First-principles data

InAl₅ (space group P2/m) by r2SCAN meta-GGA -> a 4.158 Å, length of lattice vector b 4.090 Å, c 6.533 Å, calculated density 3.945 g/cm3, mean nearest-neighbour (NN) spacing 2.826 Å, average bond length from In to its 12 closest atoms 2.957 Å
CoCr₂Se₄ (space group C2/m) by r2SCAN meta-GGA -> a 12.80 Å, length of lattice vector b 3.659 Å, c 6.316 Å, calculated density 6.134 g/cm3, mean nearest-neighbour (NN) spacing 2.498 Å, conventional unit-cell parameter β 118.8 degrees
ordered In₀.₅Ga₀.₅P₀.₅Sb₀.₅ (space group P3m1), As-on-Sb substitution, 1/9 substitution by r2SCAN meta-GGA -> a 4.225 Å, c 6.955 Å, average distance from the impurity site to the 4 nearest atoms 2.538 Å, change in cell volume per atom -1.278 %
Bi₅SbS₄Te₅ (space group P3m1), P-on-S substitution (site 2 of 4), 8.33% P doping by r²SCAN+D3(BJ) -> a 4.200 Å, c 29.46 Å, average distance from the impurity site to the 3 nearest atoms 2.743 Å, change in cell volume per atom -1.289 %
Sr₂Pt₃AgGe₄ (space group C222) by r2SCAN meta-GGA -> a 6.280 Å, length of lattice vector b 6.306 Å, c 10.13 Å
In₇Sn₅ (space group Pmm2), Zn-on-Sn substitution (next to 6 In and 6 Sn), 1/15 substitution by GGA-PBEsol (remark: doubtful: the k-mesh, or the interpolation on it, may be too coarse) -> a 3.327 Å, length of lattice vector b 10.17 Å, c 9.140 Å
Ba₂Au₃Ga₄Ge (space group C222) by r2SCAN meta-GGA -> a 6.523 Å, length of lattice vector b 6.552 Å, c 10.65 Å
Zr₂Fe₃Si (space group P6₃/mmc) by r2SCAN meta-GGA -> a 4.982 Å, c 8.164 Å, calculated density 7.154 g/cm3, mean nearest-neighbour (NN) spacing 2.618 Å, min. internuclear distance 2.452 Å
Mn6GeSn (space group Pm-3) by r2SCAN meta-GGA -> a 5.035 Å, calculated density 6.778 g/cm3, mean nearest-neighbour (NN) spacing 2.572 Å, average bond length from Sn to its 12 closest atoms 2.820 Å
W3MoS5Te3 (space group P3m1), Nb substituting for W (site 1 of 3), 1 in 9 by r²SCAN+rVV10 -> a 3.308 Å, c 26.16 Å, average distance from the impurity site to the 6 nearest atoms 2.593 Å, change in cell volume per atom 0.228 %
CaMg2LaAg4 (space group R-3m) by r2SCAN meta-GGA -> a 5.096 Å, c 24.26 Å
In₂SbSe (space group P4/mmm), Sn-on-In substitution (next to 2 Sb and 4 Se), 1/16 substitution by r2SCAN meta-GGA -> a 4.235 Å, c 5.939 Å, average distance from the impurity site to the 6 nearest atoms 2.997 Å, change in cell volume per atom 0.413 %
Co₃Pt₅ (space group Cmmm) by r2SCAN meta-GGA -> a 7.614 Å, length of lattice vector b 7.710 Å, c 3.818 Å
PtPdNi₃ (space group C2/m) by r2SCAN meta-GGA -> a 8.461 Å, length of lattice vector b 2.654 Å, c 11.40 Å
V₇Rh (space group I4/mmm) by r2SCAN meta-GGA -> a 4.205 Å, c 11.91 Å
YWO₄ (space group C2/c), Ti-on-Y substitution, 1/4 substitution by r2SCAN meta-GGA -> a 6.794 Å, length of lattice vector b 10.92 Å, c 4.993 Å, average distance from the impurity site to the 8 nearest atoms 2.286 Å, change in cell volume per atom -2.498 %
rhombohedral BiAlO₃, Na-on-Bi substitution, 1/8 substitution by r2SCAN meta-GGA -> a 5.343 Å, c 13.17 Å, average distance from the impurity site to the 6 nearest atoms 2.504 Å, change in cell volume per atom -2.145 %
Ca₃NbN₃ (space group Cmcm) by r2SCAN meta-GGA -> a 8.767 Å, length of lattice vector b 10.63 Å, c 5.126 Å
TeO₃ (space group P6₃22), Nb-on-Te substitution, 1/12 substitution by r2SCAN meta-GGA -> a 4.790 Å, c 4.472 Å, average distance from the impurity site to the 6 nearest atoms 1.967 Å, change in cell volume per atom 1.396 %
V2Te3 (space group R-3c) by r2SCAN meta-GGA -> a 6.883 Å, c 18.08 Å
InAlTe₃ (space group R3m), Sn-on-Al substitution, 1/7 substitution by r²SCAN+rVV10 -> a 4.167 Å, c 30.39 Å, change in cell volume per atom 4.787 %
CaRh6Ge3Sb (space group P-6m2), In substituting for Ge, 1 in 9 by r2SCAN meta-GGA -> a 7.339 Å, c 3.860 Å, average distance from the impurity site to the 6 nearest atoms 2.661 Å, change in cell volume per atom 1.478 %
fergusonite GdTaO₄ (space group C2/c), Na-on-Gd substitution, 1/4 substitution by GGA-PBEsol -> a 7.005 Å, length of lattice vector b 10.97 Å, c 5.061 Å, average distance from the impurity site to the 8 nearest atoms 2.490 Å, change in cell volume per atom 0.719 %
BaYCu₂Ge₂ (space group P3̄m1), La-on-Ba substitution, 1/4 substitution by r2SCAN meta-GGA -> a 4.315 Å, c 8.074 Å, average distance from the impurity site to the 20 nearest atoms 3.734 Å, change in cell volume per atom -2.197 %